First-principles data

SrAu$_{2}$SiSe$_{4}$ (No. 23), (100) surface, 13.1 Å thick film by PBEsol+D3 => electron affinity 3.65 eV
HfSbTe (No. 12), neutral Hf vacancy, cell size N$_{atoms}$ = 30 by r²SCAN => density of states within about 0.4 eV of the Fermi level 0.323 states/eV per atom
RbKPb$_{2}$I$_{6}$ (No. 146), substitutional Se impurity at the I site (site 1 of 2), 1 out of 18 by HSE06 => substitution energy 1.92 eV
In3Ga2PSb4 (Imm2), (100) surface, 6.6 Å film by HSE06 => calculated band gap 0.46 eV